DFT results

Formula	Symmetry	Case	Theory	Remark	Result
Ni2In-type Zr2Al	-	-	r2SCAN	-	bulk modulus 107 GPa
ScCuSb	F-43m	(111) surface	r2SCAN	-	surface energy 0.8 J/m²
GaRhO3	P63/mmc	(0001) surface	r2SCAN	may be polar	surface energy 1.4 J/m²
BiF5	Pnma	-	HSE06	-	calculated band gap 4.2 eV